## Ni_ad on free-standing ML 2H-WSe2 at 4% tensile biaxial strain
rev-vdW-DF2 results
ground-state charge for electron chemical potential at midgap: 0.00 e